compound	method	interface energy E_int [J/m2]
Ca on GaAs(110)	r2SCAN	-2.83
YNi3 on an AlP(001) substrate	r2SCAN	0.16
TiIr3 on InGaP2(110)	r2SCAN	0.37
GdB6 on a 6H-SiC(0001) substrate	r2SCAN	2.19
TaNi3 on β-Ga2O3(001)	r2SCAN	1.84
ZrVSi on a 3C-SiC(001) substrate	r2SCAN	1.87
NbH2 on 3C-SiC(001)	r2SCAN	1.14
YAg on an InP(001) substrate	r2SCAN	-1.67
ScZn on Si(001)	r2SCAN	-0.07
Ag on a Ga2AsP(001) substrate	r2SCAN	0.95
CoAl on an InGaP2(001) substrate	r2SCAN	1.11
Ni2Si on AlN(000-1)	r2SCAN	2.49
Os on a CdZnTe2(110) substrate	r2SCAN	2.32
Au3Cu on AlGaN2(000-1)	r2SCAN	1.74
TaSn2 on a GaN(0001) substrate	r2SCAN	1.69
ScAu on a SiGe(001) substrate	r2SCAN	0.27